DFT results

PBEsol ΔSCF on r2SCAN geometries gives the Nb_W defect in tungstenite (tungsten disulphide) (P6₃/mmc) (2H polytype, at the measured lattice, charge -1, atom: S with 2 W at 2.40 Å and 1 Nb at 2.44 Å, 2.4 Å from the defect) (remark: such values missed their lab check, which had only other elements) a core-level S 2p binding-energy shift (relative to the perfect crystal) of -0.74 eV.